According to r²SCAN + spin-orbit coupling, YbAgBi [P6₃mc] (remark: The undoped crystal's own electrons and holes change the coefficient by 10 μV/K or more up to 10²¹ per cm³ at 300 K, up to 10²¹ at 600 K and up to 10²¹ at 900 K, and the second set's often at heavier doping and lower temperature too. Those values, of which some even have their sign reversed, hang on the overlap, and on giving electrons and holes the same relaxation time. r2SCAN can close a real gap) has a undoped carriers of each sign (300 K) of 6.9e+20 per cm³, a undoped carriers of each sign (600 K) of 1.3e+21 per cm³ and a undoped carriers of each sign (900 K) of 2e+21 per cm³.
At the r2SCAN level, K2ZnH4 [Pnma] shows a strongest infrared line of 626 cm-1, a strongest infrared line's intensity of 1176 km/mol, a total infrared intensity of 6940 km/mol and a highest polar longitudinal frequency of 1591 cm-1.
According to r2SCAN, Ca2Rh [Fm-3m] has a highest phonon frequency of 230 cm-1, a mean phonon frequency of 124 cm-1, a Debye temperature of the mean phonon frequency of 238 K, a widest phonon gap of 0 cm-1, a zero point energy of 23.1 meV/atom and an isochoric specific heat at 298 K of 0.395 J/(g K).
According to r2SCAN, CaP₂N₄ [Cc] (at 600 K) has a frequency below which heat is carried (50%) of 100 cm-1 and a frequency below which heat is carried (90%) of 619 cm-1.
According to r2SCAN, SmScSi [I4/mmm] has a highest phonon frequency of 285 cm-1, a mean phonon frequency of 169 cm-1, a Debye temperature of the mean phonon frequency of 325 K, a widest phonon gap of 0 cm-1, a zero point energy of 31.5 meV/atom and an isochoric specific heat at 298 K of 0.314 J/(g K).
According to r²SCAN+U and HSE06, La2MgMoO6 [P21/c] has a highest polar longitudinal frequency of 679 cm-1.
At the HSE06 + spin-orbit coupling level, electrons in CaCu₄As₂ [R-3m] shows a Seebeck coefficient at 300 K (doping 1e+18 per cm³) of -12 μV/K, a Seebeck coefficient at 300 K (doping 1e+19 per cm³) of -12 μV/K, a Seebeck coefficient at 300 K (doping 1e+20 per cm³) of -12 μV/K and a Seebeck coefficient at 300 K (doping 1e+21 per cm³) of -7 μV/K.
According to r²SCAN+rVV10, K4BeAs2 [R-3m] (at 300 K) has a lattice thermal conductivity of 1.4 W/(m K), an isotopically pure lattice thermal conductivity of 1.4 W/(m K), a lattice thermal conductivity in 100 nm grains of 1.1 W/(m K), a lattice thermal diffusivity of 1.2 mm²/s, an isochoric heat capacity of 1.15 MJ/(m³ K) and a heat capacity weighted anharmonic linewidth percent of frequency of 3.2.
According to r2SCAN, Ba₃CrO₆ [Cmc2₁] has a spontaneous polarisation of 7.6 μC/cm², a switching barrier upper bound of 5.8 meV/atom, a polar well depth upper bound of -0.2 meV/atom, an ideal switching field upper bound of 22.4 MV/cm and a non-polar reference's energy above the crystal of -0.2 meV/atom.
At the r2SCAN level, ilmenite-type LiNbO₃ (at 300 K) shows a median free path (heat carriers) of 8.9 nm, a median speed (heat carriers) of 3.5 km/s and a median lifetime (heat carriers) of 2.5 ps.
According to HSE06 + spin-orbit coupling, holes in CuGeAsS [R3m] has a Seebeck coefficient at 900 K (doping 1e+18 per cm³) of -139 μV/K, a Seebeck coefficient at 900 K (doping 1e+19 per cm³) of 206 μV/K, a Seebeck coefficient at 900 K (doping 1e+20 per cm³) of 245 μV/K and a Seebeck coefficient at 900 K (doping 1e+21 per cm³) of 92 μV/K.
According to r²SCAN+rVV10, HgVO₃ [P-1] (at 300 K) has a median free path (heat carriers) of 3.8 nm, a median speed (heat carriers) of 1.9 km/s and a median lifetime (heat carriers) of 1.7 ps.